Calculated properties

[RPBE//r2SCAN+rVV10] clean (0001) surface of Ru, reaction Pt(MeCp)Me3 → Pt(MeCp)Me2* + Me* (dissociative adsorption), surface cell area 1.01 nm² (remark: not checked against measurements; the path was followed in a higher electronic state): E(product) − E(separated reactants) = 0.67 eV
[rev-vdW-DF2] CH3CH* dissociation to CH3C* + H* at the (0001) surface of cobalt (remark: not checked against measurements): reaction energy relative to isolated adsorbed species, without coadsorbate interactions = -0.59 eV
[rev-vdW-DF2] CH3NC(ads) → CH3N(ads) + C(ads) on Mo(321) (remark: not checked against measurements): reaction energy relative to isolated adsorbed species, without coadsorbate interactions = -0.62 eV
[PBE0-D3(BJ) on r2SCAN+rVV10 geometries] hydrogenated a-SiCN containing 21 atom % H (Si46N32C26H28 supercell), reaction Si-N + HF → Si-F + H-N of one molecule with one Si-N bond, one reaction site picked for a low-lying product, bond length 1.79 Å, first shell of the attacked Si: 1 H and 3 N, of the leaving N: 3 Si at 89° and 120° to the bond (remark: the same calculation in r2SCAN+rVV10 missed its lab check on reaction energies; the glass is a bond-switching model; this glass's gap and easiest reactions may be those of defects): reaction energy relative to the gas-phase molecule and the pristine glass (negative = exothermic) = -2.07 eV